Crystal & Symmetry & Case & Method & Remark & Result & measured \\
\hline
Ta$_{3}$B$_{4}$ & Immm & titanium atom occupying a tantalum lattice site (12-fold site), substitution level 1/15 & PBEsol & - & density of states within about 0.4 eV of the Fermi level 0.258 states/eV per atom & - \\
bcc W & - & (111) slab, film thickness 22.8 Å & PBEsol & - & work function 4.27 eV & work function 4.38 eV ((111) face, thermionic) \\
Ti$_{3}$LiS$_{6}$ & P-3m1 & neutral antisite lithium on the sulfur sublattice (site 3 of 3), supercell size: 40 atoms, reference: pure elements & PET-MAD-S 1.6 (machine-learned potential) & doubtful: it includes the strain energy of another functional's geometry & defect formation energy 3.93 eV & - \\
Al$_{2}$In$_{2}$PAs$_{3}$ & Cm & (010) slab, film thickness 6.2 Å & LDA & - & calculated smallest direct gap 0.446 eV & - \\
GaInSSe & P6$_{3}$mc & - & MACE-MPA-0+D3(BJ) (machine-learned potential) & - & energy of formation -0.56 eV per atom & - \\
Hf4S4TeSe3 & - & sheet & SevenNet-l3i5 (machine-learned potential) & doubtful: the cell and its end members may not have kept one structure & energy of mixing from HfSTe and HfSSe as such sheets -4.737 meV/atom & - \\
orthorhombic SiS$_{2}$ & - & - & HSE06@PBE & - & calculated band gap 3.70 eV & - \\
SnO & Pmn2$_{1}$ & ultrathin sheet, 1-layer & SCAN & doubtful & mean electron mass 0.53 electron masses & - \\
AlIn$_{2}$P$_{2}$As & P-3m1 & - & LDA & - & density of states within about 0.4 eV of the Fermi level 0.402 states/eV per atom & - \\
L21 GaZrCo$_{2}$ & - & (110) slab, film thickness 4.2 Å & PBEsol & - & work function 3.93 eV & - \\
SiGe & P1 & In substituting for Si (site 5 of 5), 1 in 15 & PBEsol & doubtful: the k-mesh, or the interpolation on it, may be too coarse & substitution energy 0.66 eV & - \\
Pb4SnSe2Te3 & Cm & neutral Pb vacancy (site 2 of 4), 30-atom cell, from the pure elements & r2SCAN & - & defect formation energy 1.85 eV & - \\
NbTi$_{2}$CN$_{2}$ & P3m1 & neutral titanium vacancy defect (next to 6 N), supercell size: 24 atoms, reference: pure elements & WC & doubtful: it includes the strain energy of another functional's geometry & defect formation energy 3.95 eV & - \\
rhombohedral Bi$_{2}$Te$_{3}$ & R-3m & - & r²SCAN+D4 & - & calculated band gap 0.72 eV & band gap 0.13 eV (trigonal) \\
TaTiCN & R3m & (11-20) slab, film thickness 4.6 Å & r2SCAN & - & work function 3.81 eV & - \\
VTi$_{3}$O$_{8}$ & Cmmm & bismuth atom occupying a titanium lattice site (site 1 of 2), substitution level 1/6 & vdW-DF-cx & - & net spin moment of the cell 0.983 μB; largest spin moment on one atom 0.833 μB & - \\
InNbSe2Te2 & P2/m & - & PBE+D3(BJ) & - & lattice constant a 6.107 Å; lattice constant b 3.675 Å; lattice constant c 6.979 Å; β of the conventional cell 92.49 ° & - \\
anti-CdI2-type Ti2O & P-3m1 & (10-10) surface, 7.7 Å film & LDA & - & work function 3.41 eV & - \\
ZrHf$_{5}$N$_{6}$ & P-6m2 & tungsten atom occupying a hafnium lattice site (site 3 of 3), x_W = 20% & LDA (VWN) & - & density of states within about 0.4 eV of the Fermi level 0.353 states/eV per atom & - \\
Ag$_{2}$P$_{2}$Te$_{3}$S$_{3}$ & Cm & - & PET-OMat-S (machine-learned potential) & - & volume 26.7 Å³ per atom & - \\
In$_{2}$AlScO$_{6}$ & R3 & - & MACE-MPA-0+D3(BJ) (machine-learned potential) & - & transverse speed of sound in a polycrystal 3.796 km/s; elastic Debye temperature 561.0 K & - \\
Li$_{4}$OI$_{2}$ & I4/mmm & - & HSE06@PBE & - & calculated smallest direct gap 5.942 eV & - \\
W$_{3}$GeSi$_{5}$ & Fmm2 & neutral silicon vacancy defect (next to 3 Ge, 2 Si and 5 W), supercell of 27 atoms & r2SCAN & - & mean outward shift of the defect site's first shell of neighbours -0.014 Å; largest shift of a host atom 0.194 Å & - \\
SrFCl & P6$_{3}$/mmc & (11-20) slab, film thickness 6.2 Å & PBEsol & - & ionization potential 6.20 eV & - \\